First-principles data

compound  case  theory  remark  result
surface reaction SiF2N(CH3)2(ad) → N(CH3)2(ad) + SiF2(ad) on Si-terminated MoSi2(10-11) (hexagonal phase)  -  optB88-vdW//rev-vdW-DF2  the same calculation in rev-vdW-DF2 missed its lab check  energy barrier for the surface reaction from the adsorbed initial state 0.67 eV
cleavage of CH3 from Si(CH3)3(OC(CH3)(CHC(CH3)(O))) to form Si(CH3)2(OC(CH3)(CHC(CH3)(O))) on Ru(0001) (reactant and both products adsorbed)  -  r²SCAN+rVV10//rev-vdW-DF2  the same calculation in rev-vdW-DF2 missed its lab check  energy barrier for the surface reaction from the adsorbed initial state 0.92 eV; Ea,app (from the gas-phase reactant) -2.12 eV
reaction BC* → B* + C* on Al/Co-terminated CoAl(110)  -  r²SCAN+rVV10//rev-vdW-DF2  the same calculation in rev-vdW-DF2 missed its lab check; the saddle has no imaginary mode on a rigid slab; the slab's lower magnetic state isn't used  energy barrier for the surface reaction from the adsorbed initial state 0.83 eV
loss of one H atom from adsorbed C2H6 to the Ir(111) surface, leaving C2H5* and H*  -  RPBE//rev-vdW-DF2  the reactant is unbound in this method, so this means little  energy barrier for the surface reaction from the adsorbed initial state 0.80 eV
reaction MoCp(CO)2(NO)* → MoCp(CO)(NO)* + CO* on Mo(321) precovered with 1.8 (Cp) per nm²  cell cross-section 1.67 nm^2  r²SCAN+rVV10//rev-vdW-DF2  the same calculation in rev-vdW-DF2 missed its lab check on clean surfaces' barriers; an adsorbed state may be short-lived  energy barrier for the surface reaction from the adsorbed initial state 0.43 eV
reaction Ta(HBr)N* → TaN* + HBr* on N-terminated ε-TaN(10-11)  -  r²SCAN+rVV10//rev-vdW-DF2  the same calculation in rev-vdW-DF2 missed its lab check; further bonds break past the saddle  energy barrier for the surface reaction from the adsorbed initial state 0.95 eV
the reaction CH2NH* → CH2N* + H* on Si-terminated tetragonal WSi2(112)  -  r²SCAN+rVV10//rev-vdW-DF2  the same calculation in rev-vdW-DF2 missed its lab check  energy barrier for the surface reaction from the adsorbed initial state 1.36 eV; Ea,app (from the gas-phase reactant) -0.72 eV
loss of one H atom from adsorbed CH3C(O)NCH to the Cu(111) surface, leaving CH3C(O)NC* and H*  -  RPBE//rev-vdW-DF2  -  energy barrier for the surface reaction from the adsorbed initial state 0.65 eV
elementary step SiHCl* → SiH* + Cl* over the silicon-terminated (021) facet of C49-phase TiSi2 (axis convention a < c < b)  -  optB88-vdW//rev-vdW-DF2  the same calculation in rev-vdW-DF2 missed its lab check  energy barrier for the surface reaction from the adsorbed initial state 0.28 eV
the reaction CH2* → CH* + H* on Ni/Si-terminated NiSi(010) (axes b < a < c)  -  rev-vdW-DF2  this method missed its lab check  energy barrier for the surface reaction from the adsorbed initial state 0.82 eV
the reaction CCCCC* → CCCC* + C* on Al-terminated θ-CuAl2(001)  -  rev-vdW-DF2  this method missed its lab check; the surface itself rearranges  energy barrier for the surface reaction from the adsorbed initial state 1.86 eV
formation of Al(CH3CH(CH3)O)I* and I* from Al(CH3CH(CH3)O)I2* on the Al3Ti(110) surface terminated by aluminum  -  rev-vdW-DF2  this method missed its lab check; the top lies below the separated reactants or products  energy barrier for the surface reaction from the adsorbed initial state 0.12 eV; Ea,app (from the gas-phase reactant) -2.81 eV
loss of one Cl atom from adsorbed BH2Cl to the W(110) surface, leaving BH2* and Cl*  -  RPBE//rev-vdW-DF2  -  energy barrier for the surface reaction from the adsorbed initial state 0.19 eV; Ea,app (from the gas-phase reactant) -1.94 eV
SiCl2CH2CHCH2(ads) → CH2CHCH2(ads) + SiCl2(ads) on PtSi(011) with Si termination, axes b < a < c  -  rev-vdW-DF2  this method missed its lab check  energy barrier for the surface reaction from the adsorbed initial state 1.25 eV
elementary step CCN* → CN* + C* on RuAl(100) with Al termination  -  rev-vdW-DF2  this method missed its lab check  energy barrier for the surface reaction from the adsorbed initial state 1.82 eV
the reaction Ti(CH3CH(CH2)CH3)CpCl2* → Ti(CH3C(CH2)CH3)CpCl2* + H* on Al-terminated γ-TiAl(110)  -  r²SCAN+rVV10//rev-vdW-DF2  the same calculation in rev-vdW-DF2 missed its lab check; the energy of spin polarization is rev-vdW-DF2's; the barrier may be too low, as DFT didn't follow the whole path; the barrier may be far too high, as the path may not begin at the reactant's lowest pose; the slab's lower magnetic state isn't used  energy barrier for the surface reaction from the adsorbed initial state 1.05 eV
dissociation of adsorbed CH3NH2 into CH3NH* and H* on Al-terminated Al3Ta(110)  -  rev-vdW-DF2  this method missed its lab check  energy barrier for the surface reaction from the adsorbed initial state 1.19 eV; Ea,app (from the gas-phase reactant) 0.10 eV
Al–F bond cleavage in Al(N(CH3)2)F2* yielding Al(N(CH3)2)F* and F* on the Al/Rh termination of RhAl(110)  -  RPBE//rev-vdW-DF2  -  energy barrier for the surface reaction from the adsorbed initial state 0.70 eV; Ea,app (from the gas-phase reactant) -0.55 eV
the reaction SiCl4* → SiCl3* + Cl* on Si-terminated TiSi(210) (axes b < c < a)  -  rev-vdW-DF2  this method missed its lab check  energy barrier for the surface reaction from the adsorbed initial state 0.35 eV; Ea,app (from the gas-phase reactant) -0.22 eV
carbon-depositing step CH3C* → CH3* + C* on the (111) face of rhodium  -  optB88-vdW//rev-vdW-DF2  the same calculation in rev-vdW-DF2 missed its lab check  energy barrier for the surface reaction from the adsorbed initial state 1.72 eV
reaction acac* → CH3C(O)CC(CH3)O* + H* on Ru/Si-terminated CsCl-type RuSi(110)  acac: acetylacetonate  rev-vdW-DF2  this method missed its lab check  energy barrier for the surface reaction from the adsorbed initial state 0.59 eV
reaction Ti(N(CH3)2)2(NH3)* → Ti(N(CH3)2)(NH3)* + N(CH3)2* on N/Ti-terminated TiN(100)  -  rev-vdW-DF2  this method missed its lab check; a lower path, on which other bonds change too, may exist  energy barrier for the surface reaction from the adsorbed initial state 1.72 eV
cyclo[CH(SiCl3)CHCHCHCH]_ads → Cp_ads + SiCl3_ads on IrSi(011) (Si termination, b < a < c)  -  r²SCAN+rVV10//rev-vdW-DF2  the same calculation in rev-vdW-DF2 missed its lab check  energy barrier for the surface reaction from the adsorbed initial state 2.00 eV; Ea,app (from the gas-phase reactant) -0.22 eV
transformation of surface-bound MoO(NH3)Cl2 into surface-bound MoO(HCl)(NH2)Cl on the Mo/N-terminated (001) facet of β-phase Mo2N  -  r²SCAN+rVV10//rev-vdW-DF2  the same calculation in rev-vdW-DF2 missed its lab check; may include the slab's own magnetism; only an estimate, as no saddle converged  energy barrier for the surface reaction from the adsorbed initial state 2.03 eV